Calculated properties

Fe in place of Ti paired with a vacancy of O at the head-to-tail 90° domain wall on (101) in tetragonal PbTiO3, charge +1, defect at (0.5, 0.5, 0.5) and (0.5, 0, 0.5) of the non-polar parent's cell, one defect per 89 Å² of wall
functional: r2SCAN+rVV10
shortest iron bond at the most stable domain-wall position: 1.87 Å
Fe Bader charge at the energetically favoured wall site: 1.75 e
magnetic moment of Fe (at its best place at the wall): 3.98 μB
shortest Fe bond length in the preferred domain: 1.84 Å
QTAIM (Bader) net charge of Fe in its favored domain: 1.74 e
magnetic moment of Fe (in its preferred domain): 3.97 μB